DFT results

Compound  Space group  System  Method  Result  expt.
MgHg2ZnTe4  P-4m2, tetragonal  ε_[001] = +0.5%, uniaxial  OFR2  calculated smallest direct gap 0.483 eV  -
AgBi2S3F  P21/m, monoclinic  -  B3PW91  calculated smallest direct gap 2.090 eV; median energy of the optical transitions 4.424 eV  -
RbInBiH  P3m1, trigonal  with the lattice vectors of CsInBiH  HSE06 hybrid DFT  calculated smallest direct gap 0.341 eV  -
C6H8B2O4  P-1, triclinic  ε_biax = +2.4% in the (010) plane, all other strains zero  DFT-LDA  calculated smallest direct gap 3.458 eV  -
C12H8AgN5O3  C2, monoclinic  P = 3 GPa  HSE06+D3  calculated smallest direct gap 3.054 eV  -
CuTeBiSe  R3m, rhombohedral  -  HSE06 hybrid DFT  calculated smallest direct gap 1.489 eV  -
chalcopyrite ZnGeP2  -  ε_biax = -1.5% in the (110) plane, all other strains zero  HSE06 hybrid DFT  calculated smallest direct gap 1.927 eV; hole mass (harmonic mean over directions) 0.248 m_e; energy relative to the unstrained cell 5.960 meV/atom; mean in-plane stress, positive in tension -3.256 GPa  unstrained ZnGeP2 (I-42d): hole mass = 0.5 m_e (260 to 430 K, transport); unstrained ZnGeP2 (chalcopyrite, I-42d): smallest direct gap = 2.37 eV (300 K, A transition, pseudodirect material)
YZrNO2  I212121  at 4 GPa  DD-PBE0  calculated smallest direct gap 4.054 eV  -